r2SCAN+rVV10 gives BaSb2Te4 [Pnma] an E_form of -0.7 eV atom⁻¹. HSE06 hybrid DFT predicts that Tm2GeO5 [#62] (remark: 4f levels left out) has a computed band gap of 5.5 eV.